compound; space group; functional; E_VBM − E_VBM(opposite spin) [eV]; energy separation between the spin-up and spin-down conduction band minima [eV]
La3AmO7; Cmcm; DFT (r2SCAN); 0.53; 1.78
C20H34N6NiO4; P-1; r2SCAN+rVV10; 1.02; 0.01
Ba2CrNpO6; Fm-3m; r2SCAN+U; 0.55; 0.72
CoHPO4·H2O; R-3; r2SCAN+U; 0.01; 0.06
CaLaMnFeO6; Pc; r2SCAN+U; 0.60; 0.02
Ba2NpSnS6; P21/c; r2SCAN+rVV10; 0.53; 0.27
6H-TlNiF3; -; r2SCAN+U; 0.03; 0.04
Y2MgMnO6; P21/c; r2SCAN+U; 0.02; 0.68
BaLuFe4O7; P21; r2SCAN+U; 0.09; 0.12
Ba2CaCuMo2F14; C2/c; r2SCAN+U; 1.36; 3.53
CsFePO4·6H2O; P1; r2SCAN+U; 1.46; 0.08
Mg2CdPuO6; R3; r2SCAN+U; 0.58; 0.72
CoP2O6 (cobalt metaphosphate); C2/c; r2SCAN+U; 0.03; 0.11
Fe3CrSb2(PO4)6; R3; r2SCAN+U; 0.48; 0.03
PaF4 (protactinium tetrafluoride); P-421c; DFT (r2SCAN); 5.44; 0.66
InV(BF4)F2; P1; r2SCAN+U+rVV10; 1.23; 0.06
InMoO4; P21/c; r2SCAN+U; 1.49; 0.51
TlMnVBr6; C2; r2SCAN+U+rVV10; 0.36; 1.33
Mn2FeSnO6; P1; r2SCAN+U; 1.46; 1.34
NiTa2O6 (nickel tantalate); P321; r2SCAN+U; 0.22; 0.01
InCr(BO3)2; R-3; r2SCAN+U; 0.81; 0.48
Mn(SeO3)2 (manganese(IV) selenite); P21/c; r2SCAN+U; 0.24; 0.89
Pu3SeI7; P3m1; r2SCAN+rVV10; 0.98; 1.71
BiZnCrO5; P21/c; r2SCAN+U; 1.52; 0.88